At the r2SCAN, on the structure from PBEsol, of the electrons alone, at long wavelengths level, orthorhombic BKLi<sub>2</sub>O<sub>3</sub> [Amm2] shows a refractive index from the r2SCAN meta-GGA of 1.469 and a birefringence Δn (r2SCAN) of 0.023.